First-principles data

compound; space group; case; functional; remark; result
CdAlSbS; R3m; -; AK13; -; harmonic mean of the directional hole effective masses 0.306 m₀
NiGaO₃; P6₃/mmc; -0.5% biaxial strain in the (11-20) plane; rev-vdW-DF2; -; "DOS near EF (about ±0.2 eV) 0.257 states/eV per atom; spin polarisation near the Fermi level 97.99 %; largest local magnetic moment (spin contribution) 0.748 μ_B"
HfTiBS; R3m; -; MACE-MPA-0 (machine-learned potential); -; lowest ω_opt(Γ) (< 0 if imaginary) 133.4 cm^-1
zinc metaborate; C2/c; -; DFT-r2SCAN; -; atomic volume 8.0 Å³ per atom
CuNCO; Cmcm; -; SCAN+rVV10; -; harmonic mean of the directional hole effective masses 1.109 m₀
NaCuF₆; R-3m; at 1.5 GPa; DFT-HSE06; -; lowest ω_opt(Γ) (< 0 if imaginary) -33.66 cm^-1
cesium hexachloroniobate(V); R-3; at 8 GPa; PET-MAD-S 1.6 (machine-learned potential); -; atomic volume 22.7 Å³ per atom
Cu2CdSiSTe3; Cm; -; DFT-HSE06; doubtful; me* 0.15 m₀